First-principles data

Calculations on MgInIrS4 (Imma) (temperature: 300, mass of: In, mass: 45.0) with Boltzmann equation in PET-MAD, on a structure that the potential relaxed and DFT didn't, with In's mass set to 45 yield a mean lattice thermal conductivity at 300 K by the Boltzmann equation in a learned potential, with one element's mass changed of 10.50 W/(m K), a lattice thermal conductivity in its best direction at 300 K by the Boltzmann equation in a learned potential, with one element's mass changed of 12.24 W/(m K), a lattice thermal conductivity in its worst direction at 300 K by the Boltzmann equation in a learned potential, with one element's mass changed of 9.15 W/(m K), a ratio of the best direction's lattice thermal conductivity to the worst's at 300 K by the Boltzmann equation in a learned potential, with one element's mass changed of 1.34, a mean lattice thermal conductivity with one isotope of each element at 300 K by the Boltzmann equation in a learned potential, with one element's mass changed of 10.56 W/(m K) and a mean width of the phonons, as a share of their frequency, at 300 K by the Boltzmann equation in a learned potential, with one element's mass changed of 1.06 %. Calculations on LiTaO2 (P63/mmc) (temperature: 300, mass of: Li, mass: 1.0) with Boltzmann equation in PET-MAD, on a structure that the potential relaxed and DFT didn't, with Li's mass set to 1 yield a mean lattice thermal conductivity at 300 K by the Boltzmann equation in a learned potential, with one element's mass changed of 63.58 W/(m K), a lattice thermal conductivity in its best direction at 300 K by the Boltzmann equation in a learned potential, with one element's mass changed of 89.16 W/(m K), a lattice thermal conductivity in its worst direction at 300 K by the Boltzmann equation in a learned potential, with one element's mass changed of 12.43 W/(m K), a ratio of the best direction's lattice thermal conductivity to the worst's at 300 K by the Boltzmann equation in a learned potential, with one element's mass changed of 7.17, a mean lattice thermal conductivity with one isotope of each element at 300 K by the Boltzmann equation in a learned potential, with one element's mass changed of 63.66 W/(m K) and a mean width of the phonons, as a share of their frequency, at 300 K by the Boltzmann equation in a learned potential, with one element's mass changed of 1.12 %. Calculations on Cs₂Ga₂TaVO₉ (P2₁/m, monoclinic) (temperature: 300, mass of: V, mass: 74.9) with Boltzmann equation in PET-MAD, on a structure that the potential relaxed and DFT didn't, with V's mass set to 74.9 yield a mean lattice thermal conductivity at 300 K by the Boltzmann equation in a learned potential, with one element's mass changed of 1.19 W/(m K), a lattice thermal conductivity in its best direction at 300 K by the Boltzmann equation in a learned potential, with one element's mass changed of 1.32 W/(m K), a lattice thermal conductivity in its worst direction at 300 K by the Boltzmann equation in a learned potential, with one element's mass changed of 1.08 W/(m K), a ratio of the best direction's lattice thermal conductivity to the worst's at 300 K by the Boltzmann equation in a learned potential, with one element's mass changed of 1.22, a mean lattice thermal conductivity with one isotope of each element at 300 K by the Boltzmann equation in a learned potential, with one element's mass changed of 1.19 W/(m K) and a mean width of the phonons, as a share of their frequency, at 300 K by the Boltzmann equation in a learned potential, with one element's mass changed of 3.89 %. Calculations on Li₃Nb₄Ru₃RhSn₄ (P4̄3m, cubic) (temperature: 300, mass of: Sn, mass: 72.6) with Boltzmann equation in PET-MAD, on a structure that the potential relaxed and DFT didn't, with Sn's mass set to 72.6 yield a mean lattice thermal conductivity at 300 K by the Boltzmann equation in a learned potential, with one element's mass changed of 6.37 W/(m K), a lattice thermal conductivity in its best direction at 300 K by the Boltzmann equation in a learned potential, with one element's mass changed of 6.37 W/(m K), a lattice thermal conductivity in its worst direction at 300 K by the Boltzmann equation in a learned potential, with one element's mass changed of 6.37 W/(m K), a ratio of the best direction's lattice thermal conductivity to the worst's at 300 K by the Boltzmann equation in a learned potential, with one element's mass changed of 1.00, a mean lattice thermal conductivity with one isotope of each element at 300 K by the Boltzmann equation in a learned potential, with one element's mass changed of 6.49 W/(m K) and a mean width of the phonons, as a share of their frequency, at 300 K by the Boltzmann equation in a learned potential, with one element's mass changed of 0.83 %.